First-principles data

B2NRh2Sr [I4/mmm] was studied in optB88-vdW, where its volume equals 12.8 Å³/atom.